Simulation summary

* ClIn2NO [R-3m]: r2SCAN+rVV10 electron band mass 0.25 mₑ
* Ba2HgWO6 [Fm-3m]: r2SCAN electron band mass 0.37 mₑ